Br3 Cu1 Fr4 (space group Cmmm, No. 65) / r2SCAN / G_VRH: 4.45 GPa / E_VRH: 11.64 GPa / VRH Poisson's ratio: 0.309 / longitudinal sound speed in the polycrystalline material: 1.836 km/s / isotropic aggregate VS: 0.965 km/s / θD from elastic constants: 86.10 K
LiIn2BiS2 (space group I-4m2) / PET-OMAD-S (machine-learned potential) / G_VRH: 12.09 GPa / E_VRH: 32.54 GPa / VRH Poisson's ratio: 0.346 / longitudinal sound speed in the polycrystalline material: 3.125 km/s / isotropic aggregate VS: 1.516 km/s / θD from elastic constants: 169.4 K
Bi1 O5 Sr1 V1 (space group P-1, No. 2) / PET-OMat-S+D3(BJ) (machine-learned potential) / G_VRH: 25.79 GPa / E_VRH: 63.67 GPa / VRH Poisson's ratio: 0.234 / longitudinal sound speed in the polycrystalline material: 3.637 km/s / isotropic aggregate VS: 2.142 km/s / θD from elastic constants: 281.7 K
Co1 Ir3 La2 (space group R-3m, No. 166) / MACE-MPA-0 (machine-learned potential) / G_VRH: 37.01 GPa / E_VRH: 102.8 GPa / max. Γ phonon freq. (computed cell): 188.3 cm-1 / energy relative to the composition-weighted average of LaIr2 and LaCo2 in their Fd-3m forms: -24.13 meV atom⁻¹ / VRH Poisson's ratio: 0.389 / longitudinal sound speed in the polycrystalline material: 3.888 km/s
Hf1 O8 Ti1 W2 (space group Imm2, No. 44) / PET-OMAD-S (machine-learned potential) / G_VRH: 88.53 GPa / E_VRH: 236.8 GPa / VRH Poisson's ratio: 0.338 / longitudinal sound speed in the polycrystalline material: 6.390 km/s / isotropic aggregate VS: 3.165 km/s / θD from elastic constants: 471.2 K
As3 La8 P1 Se4 (space group C2, No. 5) / PET-OMAD-S (machine-learned potential) / G_VRH: 19.79 GPa / E_VRH: 54.41 GPa / max. Γ phonon freq. (computed cell): 217.8 cm-1 / energy relative to the composition-weighted average of La2AsSe and La2PSe in their C2/c forms: -0.439 meV atom⁻¹ / VRH Poisson's ratio: 0.375 / longitudinal sound speed in the polycrystalline material: 3.978 km/s
As2 In3 P1 (space group Pm, No. 6) / PBEsol / G_VRH: 27.67 GPa / E_VRH: 71.75 GPa / VRH Poisson's ratio: 0.297 / Vickers hardness predicted by an empirical model: 4.178 GPa
As2 Ga5 P1 Sb2 (space group Cm, No. 8) / MACE-MPA-0 (machine-learned potential) / G_VRH: 30.23 GPa / E_VRH: 76.99 GPa / VRH Poisson's ratio: 0.274 / Vickers hardness predicted by an empirical model: 4.564 GPa / longitudinal sound speed in the polycrystalline material: 4.372 km/s / isotropic aggregate VS: 2.441 km/s
As1 Na2 Rb1 (space group Pmmn, No. 59) / PET-MAD-S 1.6 (machine-learned potential) (remark: doubtful: it relaxed to a cell whose proportions differ from the given one's by over 8%) / G_VRH: 8.89 GPa / E_VRH: 22.44 GPa / max. Γ phonon freq. (computed cell): 214.1 cm-1 / VRH Poisson's ratio: 0.262 / longitudinal sound speed in the polycrystalline material: 3.155 km/s / isotropic aggregate VS: 1.793 km/s
O8 Si1 Sn6 (space group F-43m, No. 216) / PBEsol / G_VRH: 21.27 GPa / E_VRH: 54.69 GPa / elastic constant C11: 61.56 GPa / elastic constant C12: 32.92 GPa
Ga3 Pt1 Sr1 (space group Cmcm, No. 63) / MACE-MPA-0 (machine-learned potential) / G_VRH: 22.16 GPa / E_VRH: 58.08 GPa / VRH Poisson's ratio: 0.310 / longitudinal sound speed in the polycrystalline material: 3.219 km/s / isotropic aggregate VS: 1.688 km/s / θD from elastic constants: 203.7 K
As1 O8 V1 Y2 (space group I-4, No. 82) / PET-MAD-S 1.6 (machine-learned potential) / G_VRH: 70.43 GPa / E_VRH: 183.1 GPa / max. Γ phonon freq. (computed cell): 827.4 cm-1 / energy relative to the composition-weighted average of YVO4 and YAsO4 in their I41/a forms: -6.884 meV atom⁻¹ / VRH Poisson's ratio: 0.300 / longitudinal sound speed in the polycrystalline material: 6.957 km/s
B1 C1 Ga2 Zr8 (space group P422, No. 89) / MACE-MPA-0 (machine-learned potential) / G_VRH: 42.10 GPa / E_VRH: 111.1 GPa / max. Γ phonon freq. (computed cell): 308.6 cm-1 / energy relative to the composition-weighted average of Zr4GaB and Zr4GaC in their P4/mcc forms: 0.012 meV atom⁻¹ / VRH Poisson's ratio: 0.319 / longitudinal sound speed in the polycrystalline material: 4.838 km/s
Au4 Nb1 (space group I4/m, No. 87) / r2SCAN / G_VRH: 23.87 GPa / E_VRH: 68.49 GPa / elastic constant C11: 204.8 GPa / elastic constant C12: 165.6 GPa / elastic constant C13: 155.3 GPa / elastic constant C33: 205.2 GPa
Co2 Cu1 Nb2 (space group P4/mbm, No. 127) / PET-OMat-S (machine-learned potential) / G_VRH: 58.25 GPa / E_VRH: 158.2 GPa / elastic constant C11: 235.4 GPa / elastic constant C12: 132.6 GPa / elastic constant C13: 179.4 GPa / elastic constant C33: 242.6 GPa
Cu3Au2Sn (space group C2) / PET-OMAD-S (machine-learned potential) / G_VRH: 26.21 GPa / E_VRH: 73.68 GPa / max. Γ phonon freq. (computed cell): 191.5 cm-1 / energy relative to the composition-weighted average of Au5Sn and Cu5Sn in their R32 forms: -4.055 meV atom⁻¹ / VRH Poisson's ratio: 0.406 / longitudinal sound speed in the polycrystalline material: 3.567 km/s
Mg2Cd3S4Se (space group Imm2) / PET-OMat-S (machine-learned potential) / G_VRH: 17.73 GPa / E_VRH: 47.76 GPa / VRH Poisson's ratio: 0.347 / longitudinal sound speed in the polycrystalline material: 4.433 km/s / isotropic aggregate VS: 2.147 km/s / θD from elastic constants: 243.8 K
Br1 Cs1 I1 (space group Cm, No. 8) / r2SCAN / G_VRH: 1.96 GPa / E_VRH: 5.43 GPa / energy relative to the composition-weighted average of CsBr2 and CsI2 in their C2/m forms: -4.672 meV atom⁻¹ / VRH Poisson's ratio: 0.387 / longitudinal sound speed in the polycrystalline material: 1.735 km/s / isotropic aggregate VS: 0.745 km/s
La3 Mg1 Y2 (space group P4/mmm, No. 123) / MACE-MPA-0 (machine-learned potential) / G_VRH: 16.81 GPa / E_VRH: 42.90 GPa / elastic constant C11: 53.52 GPa / elastic constant C12: 15.64 GPa / elastic constant C13: 28.47 GPa / elastic constant C33: 35.69 GPa
C1 Hf2 Ru6 (space group Fm-3m, No. 225) / PET-OMat-S (machine-learned potential) / G_VRH: 98.11 GPa / E_VRH: 259.5 GPa / elastic constant C11: 316.7 GPa / elastic constant C12: 207.7 GPa / elastic constant C44: 145.3 GPa / VRH Poisson's ratio: 0.323
Ba3 In2 Pd7 (space group C2/m, No. 12) / PET-MAD-S 1.6 (machine-learned potential) / G_VRH: 26.17 GPa / E_VRH: 70.37 GPa / VRH Poisson's ratio: 0.344 / longitudinal sound speed in the polycrystalline material: 3.547 km/s / isotropic aggregate VS: 1.729 km/s / θD from elastic constants: 206.6 K
Sr3RuC4 (space group C2/m) / PET-OMat-S (machine-learned potential) / G_VRH: 22.70 GPa / E_VRH: 60.01 GPa / VRH Poisson's ratio: 0.321 / longitudinal sound speed in the polycrystalline material: 4.370 km/s / isotropic aggregate VS: 2.242 km/s / θD from elastic constants: 280.5 K
Bi2 Na1 O6 Ru1 (space group P21/c, No. 14) / SevenNet-l3i5 (machine-learned potential) (remark: not the ground state) / G_VRH: 31.14 GPa / E_VRH: 78.82 GPa / VRH Poisson's ratio: 0.266 / longitudinal sound speed in the polycrystalline material: 3.602 km/s / isotropic aggregate VS: 2.034 km/s / θD from elastic constants: 279.0 K
Ca1 Ge4 In1 La3 Sn1 (space group Pm, No. 6) / SevenNet-l3i5 (machine-learned potential) / G_VRH: 19.81 GPa / E_VRH: 53.09 GPa / max. Γ phonon freq. (computed cell): 179.9 cm-1 / energy relative to the composition-weighted average of La4InSnGe4 and Ca4InSnGe4 in their P4/m forms: -3.539 meV atom⁻¹ / VRH Poisson's ratio: 0.340 / longitudinal sound speed in the polycrystalline material: 3.621 km/s
Al2 Pt1 Si1 Sr1 (space group I4mm, No. 107) / PET-OMAD-S (machine-learned potential) / G_VRH: 43.79 GPa / E_VRH: 112.1 GPa / elastic constant C11: 124.2 GPa / elastic constant C12: 53.40 GPa / elastic constant C13: 66.26 GPa / elastic constant C33: 152.0 GPa
Ga1 In3 Te10 (space group Cm, No. 8) / PET-OMAD-S+D3(BJ) (machine-learned potential) / G_VRH: 15.74 GPa / E_VRH: 40.32 GPa / max. Γ phonon freq. (computed cell): 226.2 cm-1 / energy relative to the composition-weighted average of Ga2Te5 and In2Te5 in their Cmc21 forms: 3.140 meV atom⁻¹ / VRH Poisson's ratio: 0.281
Bi1 O10 Sb1 Sr2 V2 (space group P1, No. 1) / PET-OMat-S+D3(BJ) (machine-learned potential) / G_VRH: 27.02 GPa / E_VRH: 65.94 GPa / max. Γ phonon freq. (computed cell): 864.1 cm-1 / energy relative to the composition-weighted average of SrBiVO5 and SrSbVO5 in their P-1 forms: -2.787 meV atom⁻¹ / VRH Poisson's ratio: 0.220 / longitudinal sound speed in the polycrystalline material: 3.839 km/s
Ag1 Br1 Cl5 K1 Re1 (space group P1, No. 1) / MACE-MPA-0 (machine-learned potential) / G_VRH: 2.73 GPa / E_VRH: 7.58 GPa / max. Γ phonon freq. (computed cell): 314.3 cm-1 / energy relative to the composition-weighted average of KAgReCl6 and KAgReBr6 in their P312 forms: 1.120 meV atom⁻¹ / VRH Poisson's ratio: 0.386 / longitudinal sound speed in the polycrystalline material: 2.067 km/s
Al2 As2 Ga4 N3 P1 (space group R3, No. 146) / SevenNet-l3i5 (machine-learned potential) / G_VRH: 24.72 GPa / E_VRH: 66.77 GPa / elastic constant C11: 95.80 GPa / elastic constant C12: 53.01 GPa / elastic constant C13: 56.19 GPa / elastic constant C33: 170.2 GPa
Bi2 S1 Sc2 Sr2 (space group I4/mmm, No. 139) / PET-MAD-S 1.6 (machine-learned potential) / G_VRH: 25.82 GPa / E_VRH: 64.52 GPa / elastic constant C11: 106.6 GPa / elastic constant C12: 17.04 GPa / elastic constant C13: 13.20 GPa / elastic constant C33: 87.79 GPa
Au1 Cu1 Ni2 (space group I-4m2, No. 119) / EAM (force field) / G_VRH: 37.80 GPa / E_VRH: 102.8 GPa / elastic constant C11: 147.4 GPa / elastic constant C12: 111.3 GPa / elastic constant C13: 109.5 GPa / elastic constant C33: 146.2 GPa
Mg2 O3 Sr1 (space group Immm, No. 71) / r2SCAN / G_VRH: 77.47 GPa / E_VRH: 192.6 GPa / VRH Poisson's ratio: 0.243 / longitudinal sound speed in the polycrystalline material: 7.390 km/s / isotropic aggregate VS: 4.304 km/s / θD from elastic constants: 617.6 K